Simulation summary

oxygen vacancy in amorphous In–Ga–Zn–O (In:Ga:Zn = 2:1:3) (mean over 4 sites with 3 In + 1 Zn around the O site, Fermi level at the conduction band minimum, against ½O2) was studied in HSE (remark: a learned potential made the glass; not checked against measurements; some of its traps are shallow in r2SCAN, and may ionise in a larger cell), where its E_f (q = 0) equals 3.45 eV.

Within ωB97M-V/SMD//B3LYP-D4, the aqueous cleavage of the B-O bond of B(OH)2-OH by H2O2 (keeping its O-O bond) (3 further explicit waters, etchant at 1 mol/L, associative path) (remark: this method missed its lab check; in ωB97M-V/SMD it lies below a neighboring minimum, so is no barrier from that side) is found to have a relative Gibbs energy of TS1 (B-O bond forming and H transfer, 25 °C, separated reactants taken as zero) of 60.0 kJ mol⁻¹ and a ΔG(separated reactants → TS2) at 25 °C (H transfer) of 53.8 kJ mol⁻¹.

A surface Ru atom (bonded to 2 H and 9 Ru; level with the adsorbate-free surface's top heavy atom) beside reacted H2 (split into 2 × H (on Ru)) on bare Ru(0001) (coverage 0.99 per nm²) was studied in PBEsol ΔSCF on r2SCAN+rVV10 geometries (remark: other products may be lower), where its Ru 3d5/2 core-level binding energy (CLBE, Fermi-level reference, aligned to one measured peak) equals 279.73 eV and its ΔE_B(Ru 3d5/2) relative to the substrate line equals -0.26 eV.

Within transition-state theory on rev-vdW-DF2//r2SCAN+rVV10 (no better than guessing on published processes), the initial uptake of Mo(CO)6 after the inhibitor acetylacetone (enol) (100 Pa; a layer with a one-molecule gap in each cell wherever it stays) on bare W(110) against amorphous Si3N4 having 4.3 NH2 and 4.3 NH sites per nm² (precursor at 10 Pa) (remark: this method missed its lab check on sticking probabilities; first steps on ideal surfaces, not a film's selectivity; one patch of a glass that a learned potential made; the slab has a lower form; this approach missed its lab check on selectivity; uptake on W(110) may be too high) is found to have a log10[uptake rate on W(110) / uptake rate on Si3N4] at 150 °C of 13.2, a log10[uptake rate on W(110) / uptake rate on Si3N4] at 250 °C of 11.5 and a log10[uptake rate on W(110) / uptake rate on Si3N4] at 350 °C of 10.3.

A Ga atom (with a share of the trapped electrons; neighbours O at 1.91, 1.92 and 1.93 Å; nearest metal Ga at 2.46 Å; 1.52 Å from the defect) at an O vacancy (charge 0; the missing O was bonded to 3 Ga; nearest metals Ga at 1.5 Å, Ga at 1.6 Å, Ga at 2.2 Å, Ga at 3.5 Å and Ga at 3.9 Å) in amorphous InGaO_x (In/Ga = 1/5) was studied in HSE06 on r2SCAN geometries (remark: such values missed their lab check; a learned potential made the glass; the sign means little, as η is near 1), where its ⁷¹Ga quadrupolar coupling constant C_Q equals -25.2 MHz and its EFG tensor asymmetry equals 0.95.

Substitutional nitrogen on the oxygen site (N_O) in ferroelectric orthorhombic HfO2 (charge +2, spin 1/2, on the O site with 3 Hf at a mean 2.10 Å, about C1 symmetry, nucleus: Hf with 6 O at 1.99 to 2.28 Å and 1 N at 2.10 Å, 2.1 Å from the atom with the most spin) was studied in HSE (remark: the electron may be partly the host's own; the isotropic part lacks core polarization), where its ¹⁷⁷Hf isotropic hyperfine parameter a_iso equals -15.5 MHz and its dipolar ¹⁷⁷Hf hyperfine coupling constant T (A∥ = a_iso + 2T) equals 2.08 MHz.

Within r2SCAN+rVV10, the reaction O-H* + Mo(NtBu)2(NMe2)2 → O-Mo(NtBu)2(NMe2)* + HNMe2 (Mo(NtBu)2(NMe2)2 = bis(tert-butylimido)bis(dimethylamido)molybdenum) at a full inhibitor layer of acetylacetone (enol) (bound by Hacac + OH* → C5H7O2* + H2O; 3.6 per nm²), less one molecule per cell, on amorphous Al2O3 surface bearing 7.2 OH groups per nm² (1.11 nm² cell) (remark: not checked against measurements; one patch of a glass that a learned potential made; the slab has a lower form) is found to have a reaction energy from the separated reactants to the adsorbed products of 0.37 eV and an energy of the separated products relative to the separated reactants of 0.51 eV.

the gas-phase reaction GaH2(OMe) → GaH3 + HCHO was studied in PBE0-D3(BJ) (remark: not checked against measurements), where its ΔH_298K for the reaction equals 157.9 kJ mol⁻¹ and its reaction entropy at a temperature of 298 K and a pressure of 1 bar equals 134 J/(mol K).

Within r²SCAN, an O atom (bonded to 2 Ga and 1 Zn; 3.94 Å from the defect) at an O vacancy (charge +2; the missing O was bonded to 1 In, 1 Ga and 2 Zn; nearest metals Zn at 2.1 Å, Zn at 2.2 Å, Ga at 2.2 Å, In at 2.3 Å and Ga at 2.9 Å) in amorphous InGaZnO4 cooled from the melt at 3 K/ps (remark: not checked against measurements; a learned potential made the glass; without the cell's charged background, about 0.2 eV higher per unit of positive charge; with the core hole its sign may differ) is found to have an initial-state contribution to the O 1s binding energy shift from the average over O atoms in the defect-free film of -0.35 eV and an initial-state chemical shift of the O 1s XPS binding energy from the same atom's defect-free value of 0.22 eV.

Within r2SCAN+rVV10, the reaction Ga(C2H5)3(g) → Ga(C2H5)2* + C2H5* (dissociative adsorption; Ga(C2H5)2 goes to the P atom and C2H5 to the In atom) at two top atoms that surface each other across a trough (bare In and bare P) on clean InP(110) (1.47 nm² cell) is found to have a Bader charge on the reacting In atom in the transition state of 0.99 e, a Bader charge on the reacting P atom in the transition state of -0.97 e, a Bader charge on the reacting Ga atom in the transition state of 1.22 e and a Bader charge on the reacting C atom in the transition state of -0.50 e.

gaseous GaH3(NH3) was studied in PBE0-D3(BJ), where its permanent electric dipole moment equals 4.90 D, its HOMO eigenvalue equals -7.50 eV, its theoretical HOMO–LUMO gap equals 6.61 eV, its zero-point vibrational energy equals 154.6 kJ mol⁻¹, its absolute entropy at 298 K (standard state) equals 283 J/(mol K) and its harmonic wavenumber of the most intense infrared absorption equals 1918 cm-1.

Pt_Pd in a penta-PdSe2 single layer without substrate was studied in HSE (remark: such sites, shapes and spins missed their lab check), where its total spin magnetization for charge state 0 equals 0.0 Bohr magnetons, its shortest Pt–Se interatomic distance at charge 0 equals 2.42 angstrom and its net Bader charge of Pt in the 0 charge state equals 0.02 e.

Substitutional hafnium on the silicon site adjacent to substitutional nitrogen on the oxygen site (Hf_Si–N_O) in low quartz (SiO2) (charge +2, C1 symmetry, local vibrational mode: the only one, mainly a stretch of O-N) was studied in r²SCAN (remark: its lab check passed, but had no case like this; may lie within the host's longitudinal optical band), where its harm. freq. equals 1295 cm-1, its harmonic wavenumber after ¹⁴N → ¹⁵N isotopic substitution at the defect N atom equals 1271 cm-1 and its harmonic frequency ω with an O atom 1.33 Å away from the defect's N labeled as ¹⁸O instead of ¹⁶O equals 1268 cm-1.

The reaction O-H* + Ru(tmm)(CO)3 → O-Ru(CO)3(tmm·H)* (Ru(tmm)(CO)3 = tricarbonyl(trimethylenemethane)ruthenium) at a full inhibitor layer of butylphosphonic acid (bound by BuPO3H2 + OH* → PC4H10O3* + H2O; 4.5 per nm²) on hydroxylated m-ZrO2(-111) surface (4.5 bridging OH/nm²) (1.33 nm² cell, gas at 10 Pa) was studied in transition-state theory on ωB97M-V//r2SCAN+rVV10 (remark: not checked against measurements; a structure isn't fully relaxed; from a constrained structure, not a true saddle; other bonds change too; the final products' energy is unknown; the reference layer relaxed to a lower form; with estimated vibrations), where its log10 of the net rate per site in s⁻¹ at 150 °C, ignoring competing reactions equals -83.1, its log10 of the net rate per site in s⁻¹ at 250 °C, ignoring competing reactions equals -67.3 and its log10 of the net rate per site in s⁻¹ at 350 °C, ignoring competing reactions equals -56.5.

oxygen interstitial close to the amorphous Al2O3/amorphous InGa3Zn2O8 interface (0.9 Å into the amorphous InGa3Zn2O8 from interface 2, bonded to 1 Al + 1 In + 1 O at charge +2, bonded to 1 Ga + 1 In + 1 Zn at charge -2) was studied in HSE (remark: one site in one model; includes a wider rearrangement of the stack; the defect moves or rebonds away from this site; not converged with the cell's size; its depth differs with its charge; this method missed its lab check), where its effective correlation energy U for defect charge q = 0 equals 1.42 eV and its effective correlation energy U for defect charge q = -1 equals -0.92 eV.

An O atom (bonded to 1 Ga and 2 Zn; 3.83 Å from the defect) at interstitial H (charge +1; as a hydroxyl; nearest metals In at 2.6 Å, In at 2.7 Å, Zn at 2.9 Å, In at 3.2 Å and In at 3.3 Å) in amorphous InGaZnO_x (In/Ga/Zn molar ratio 4/2/3) was studied in LAK on r2SCAN geometries (remark: such values missed their lab check; a learned potential made the glass; the sign means little, as η is near 1), where its ¹⁷O C_Q equals -2.88 MHz.

The etch step (*Ge)(*Si)(*SiH)SiH + HCl(g) → (*Ge)(*SiH)SiHCl + *SiH (HCl breaking the Si-Si back bond; Ge in place of one of the site's Si neighbours) on Si(100)-(2×1) surface with every surface dimer terminated by one H per atom (1.18 nm² cell) was studied in transition-state theory on RPBE//r2SCAN+rVV10 (remark: r2SCAN+rVV10 missed its lab check on barriers; a higher saddle may lie on the way; other bonds change too), where its log10 of the rate of passing over the activation barrier in s⁻¹ per available site, gas reactant at 1 Torr, 25 °C equals -24.7, its log10 of the rate of passing over the activation barrier in s⁻¹ per available site, gas reactant at 1 Torr, 250 °C equals -12.7 and its log10 of the rate of passing over the activation barrier in s⁻¹ per available site, gas reactant at 1 Torr, 600 °C equals -6.2.

Within harmonic transition-state theory on RPBE//rev-vdW-DF2, Si(CH3)2(OC(CH3)(CHC(CH3)(O)))* → acac* + Si(CH3)2* on Mo(110) (acac: acetylacetonate) is found to have a 200 °C forward rate constant, log10(k/s⁻¹) of 12.4, a 300 °C forward rate constant, log10(k/s⁻¹) of 12.5, a 400 °C forward rate constant, log10(k/s⁻¹) of 12.6 and a log10 of the reverse reaction rate per site in s⁻¹ at unit coverages and 300 °C of 7.0.

tetragonal (P42/nmc) HfO2 with Y on 6.25% of the cation sites and compensating vacancies on 1.56% of the O sites (clamped to the polar phase's (001) plane at -2% biaxial strain, in its own lowest orientation, one quasi-random Hf30Y2O63 cell) was studied in r2SCAN+rVV10 (remark: not checked against measurements), where its shortest edge length of the pseudo-cubic unit cell equals 4.934 angstrom, its intermediate axis length of the pseudocubic unit cell equals 5.113 angstrom and its longest pseudocubic axis equals 5.140 angstrom.

Within PBE0-D3(BJ)/SMD//B3LYP-D4 with no outer waters, the aqueous conversion of [Co(H3SiO4)(OH)(H2O)4] (octahedral, quartet, ligand bound by 1 O, protonated at O ×3) to [Co(H3SiO4)(OH)(H2O)2] (tetrahedral, quartet, ligand bound by 1 O, protonated at O ×3) (balanced by liquid water; ligand, in any protonation state: silicate) (remark: not checked against measurements) is found to have a standard Gibbs free energy change at 25 °C of -6.0 kJ mol⁻¹.

Within ωB97M-V/SMD//B3LYP-D4 with no outer waters, [Sb(C6H4O2)(OH)(H2O)](aq) (seesaw, singlet, ligand bound by 2 phenolic O; ligand, in any protonation state: catecholate) is found to have an IAO partial charge of Sb of 1.63 e, an intrinsic atomic orbital charge on the catecholate ligand of -1.20 e, an IAO charge on the hydroxide ligand of -0.54 e, an OH2 ligand group charge from intrinsic atomic orbital analysis of 0.11 e and a q_IAO(most positive H) of 0.428 e.

Within r²SCAN, the H_i-S_Al defect pair (S off-center) in Al [#225] (108-site supercell, 4.40 Å apart, sharing 1 host neighbour, H beside 4 Al, S beside 4 Al) (remark: not checked against measurements; may include binding to the vacancy beside S) is found to have a binding energy (positive for attraction) of 0.018 eV.

An O atom (bonded to 1 In and 2 Ga; 3.39 Å from the defect) at an O vacancy (charge +2; the missing O was bonded to 1 In and 2 Ga; nearest metals Ga at 2.0 Å, Ga at 2.1 Å, In at 2.2 Å, Ga at 3.2 Å and In at 3.2 Å) in amorphous InGaO_x (In/Ga = 3/1) was studied in HSE06 on r2SCAN geometries (remark: such values missed their lab check; a learned potential made the glass), where its ¹⁷O C_Q equals 5.71 MHz.

Within HSE06 on r2SCAN geometries, an O atom (bonded to 2 In, 1 Ga and 1 Zn; 3.27 Å from the defect) at interstitial H (charge +1; as a hydroxyl; nearest metals Ga at 2.6 Å, In at 2.6 Å, In at 2.6 Å, In at 3.0 Å and Zn at 3.2 Å) in amorphous In-Ga-Zn oxide (In:Ga:Zn = 3:1:1) (remark: such values missed their lab check; a learned potential made the glass) is found to have a ¹⁷O C_Q of -2.30 MHz.